Within r2SCAN+rVV10, WTe2 (#187) is found to have an E_exfol of 13.9 meV Å⁻², an exfoliation energy of 50 meV per atom, an E_exf (lower-energy stacking) of 22.0 meV Å⁻² and a monolayer ionization energy of 4.88 eV.